Simulation summary

Calculations on Nb6VAu (Cmmm) with r2SCAN meta-GGA yield a resistivity times mean free path along worst axis of 15.7 ×10⁻¹⁶ Ω m² and a spin polarisation of current of -1 %.

With r2SCAN meta-GGA, we obtain for LaPt4Ge12 (Im-3) a permittivity at 633 nm (ε1) of 6.2 and a permittivity at 633 nm (ε2) of 16.

Calculations on Mg2PtSn (Cmc21) with r2SCAN meta-GGA yield a states at Fermi level with spin-orbit coupling of 0.31 per eV per atom.

Calculations on ScSbO4 (I41md) with r2SCAN meta-GGA yield a mean electron mass of 0.38 m_e.

Calculations on Cs3Mn2I8 (R-3m) with r²SCAN+U+rVV10 yield a states at Fermi level with spin-orbit coupling of 0.41 per eV per atom.

With r2SCAN meta-GGA, we obtain for ScTi2NiCu2Al3 (Amm2) a states at the Fermi level per eV per atom of its element (Sc 3d) of 0.78, a states at the Fermi level per eV per atom of its element (Ti 3d) of 1.25, a states at the Fermi level per eV per atom of its element (Ni 3d) of 0.28, a states at the Fermi level per eV per atom of its element (Cu 3d) of 0.14 and a states at the Fermi level per eV per atom of its element (Al 3p) of 0.33.

Calculations on Ba3Ge4P6 (P21/m) with r²SCAN+rVV10 yield an elastic constant (C46) of 0.0 GPa.

With HSE06 hybrid DFT, we obtain for C16H32N2O9 (C2) a calculated least direct gap of 6.69 eV and a calculated band gap with spin-orbit coupling of 6.63 eV.

With r2SCAN meta-GGA, we obtain for MgSc5S6 (C2/m) an electrons per atom (filled shells, Sc 3d) of 2.0, an electrons per atom (filled shells, S 3p) of 4.9 and a band centre from the Fermi level (filled shells, S 3p) of -5.62 eV.

Calculations on Sr2MgReO6 (I4/m) with r2SCAN meta-GGA yield an absorption of a small sphere in water (400 to 700 nm) of 0.39 μm²/μm³ and an absorption of a small sphere in water (700 to 1350 nm) of 1.1 μm²/μm³.

With r2SCAN meta-GGA, we obtain for MnFe2InC (C2/m) an elastic constant (C11) of 245 GPa, an elastic constant (C12) of 96.2 GPa, an elastic constant (C13) of 63.7 GPa, an elastic constant (C22) of 296 GPa, an elastic constant (C23) of 64.1 GPa and an elastic constant (C33) of 261 GPa.

Calculations on CaInSb (I4/mmm) with r²SCAN+rVV10 yield an interband ε2 (0.5 eV) of 25, an interband ε2 (0.75 eV) of 18, an interband ε2 (1 eV) of 40, an interband ε2 (1.25 eV) of 26, an interband ε2 (1.5 eV) of 31 and an interband ε2 (2 eV) of 23.

Calculations on CdZn4Te5 (P3m1) with r²SCAN+rVV10 shifted to the HSE06 gap yield a calculated onset above band gap of 0.25 eV, an onset of direct absorption at 10 per μm of 3.29 eV, a direct absorption at 589 nm of 1.0 per μm and an efficiency of an ideal solar cell 0.5 μm thick by direct absorption of 19.8 %.

With r2SCAN meta-GGA, we obtain for CoNi4Zn (P4/mmm) a quadrupole coupling size (Zn) of 7.60 MHz and a highest NQR line (Zn) of 2.28 MHz.

Calculations on hexagonal ReB2 (P63/mmc) with r2SCAN meta-GGA yield a reflectance (450 nm) of 48 %, a reflectance (550 nm) of 43 %, a reflectance (633 nm) of 37 % and a reflectance (650 nm) of 36 %.

With r2SCAN meta-GGA, we obtain for Ti2NiIr2CuAl2 (P-4m2) a volume of 13.7 Å³/atom.